Simulation summary

RuRh [C2/m], (001) surface, 16.5 Å film
functional: SevenNet-0 (machine-learned potential)
surface energy γ: 2.20 J/m²